First-principles data

* LiYbSi (P-6m2): SCAN density of states within about 0.2 eV of the Fermi level 0.508 states/eV per atom